DFT results

MACE-MPA-0 (machine-learned potential) gives AuCaSrAs (#216) a longitudinal speed of sound in a polycrystal of 3.174 km/s, a transverse speed of sound in a polycrystal of 1.689 km/s and an elastic Debye temperature of 189.2 K. DFT-PBEsol predicts that BaKSeI (#123) has a calculated band gap of 2.18 eV. WC predicts that Ta2NbC2 (C2/c) (remark: doubtful: it includes the strain energy of another functional's geometry) has a formation energy of -0.65 eV per atom. WC gives GaNaI4 (#82) a calculated band gap of 2.67 eV. PET-OMat-S (machine-learned potential) predicts that Zn4Au4CdMgBa2 (#12) has a lowest optical phonon at the zone centre (negative if imaginary) of 40.62 cm⁻¹. DFT-PBEsol predicts that BiInS3 (P21/m) has an elastic Debye temperature of 186.2 K. CHGNet 0.3.0 (machine-learned potential) gives Zn2Pt2IrNiTa2 (#21) (biaxially strained by -0.8% in the (001) plane) an energy relative to the unstrained cell of 1.050 meV/atom and a mean in-plane stress, positive in tension of -1.352 GPa. rSCAN predicts that InCu2Hf (#225) has a density of states within about 0.2 eV of the Fermi level of 0.304 states/eV per atom and a mean Fermi velocity of 7.728 10⁵ m/s. r2SCAN+rVV10 gives InNi3Zn2 (#166) a formation energy of 0.08 eV per atom. DFT (LDA) predicts that Ge7Si3 (R3m) has a volume of 21.1 Å³ per atom. HSE12s predicts that half-Heusler IrTiAs has a calculated band gap of 1.68 eV. PET-OMAD-S (machine-learned potential) predicts that In7NP6 (I-4m2) has an elastic constant C44 of 42.57 GPa, a Poisson's ratio (Hill average) of 0.303, a Vickers hardness (empirical estimate) of 4.908 GPa, a longitudinal speed of sound in a polycrystal of 4.787 km/s, a transverse speed of sound in a polycrystal of 2.545 km/s and an elastic Debye temperature of 294.7 K.